Within r2SCAN+D3(BJ)-ATM, the (110) surface plane of calcium silicon nitride (I-42d) (t$_{film}$ = 7.4 Å) is found to have a surface energy of 1.78 J/m2.
Within DFT (PBEsol), AgMgSc$_4$ (P4/mmm) (remark: without LO-TO splitting) is found to have a highest Γ-point phonon frequency of 240 cm-1.